First-principles data

compound  symmetry  theory  ΔH<sub>mix</sub> relative to Nb<sub>2</sub>Pt (P4/nmm) and Ta<sub>2</sub>Pt (P4/nmm) [meV/atom]
Ta5Nb3Pt4  I4mm  RPA@r²SCAN  -9.288